First-principles data

Crystal; Space group; System; Method; Remark; Result
AgZn2TlS4 (silver zinc thallium sulfide); I-42m; -; DFT (PBEsol); -; "harmonic mean of the directional hole effective masses 0.169 m₀; G_VRH 22.22 GPa; E_VRH 60.07 GPa; C11 83.42 GPa; C12 58.24 GPa; C13 58.98 GPa"
HgTlInPbBr4; Cm; -; r2SCAN meta-GGA; -; "calculated density 6.383 g cm⁻³; average nearest-neighbor distance 3.099 Å; lattice parameter along the a axis 13.74 Å; unit-cell parameter b 4.519 Å; lattice constant c 9.493 Å; β (conventional cell) 112.5 deg"
Al7InB2N4As6; Pm; -; TM; doubtful: it includes the strain energy of another functional's geometry; formation energy per atom -0.32 eV atom⁻¹
Fe-Co compound Fe5Co; P-1; -; HSE06 hybrid DFT; -; magnetic moment 2.73 Bohr magnetons per atom
Sc-Co-Rh-Pt compound Sc3Co2RhPt6; C2/m; -; HISS; doubtful; enthalpy of mixing ΔH_mix from the P4/mmm end members ScRhPt2 and ScCoPt2 -34.96 meV per atom
Co-In compound CoIn2; Fddd; (100) surface plane, 7.7 Å thick film; r2SCAN meta-GGA; doubtful; spin polarization ratio near the Fermi energy -3.47 %
HfTa3Si2 (hafnium tantalum silicide); Fmm2; -; DFT (PBEsol); -; min. optical phonon freq. at Γ (imag. as negative) 106.6 1/cm
Nb4W3; R-3m; -; MACE-MPA-0 (machine-learned potential); -; min. optical phonon freq. at Γ (imag. as negative) 120.5 1/cm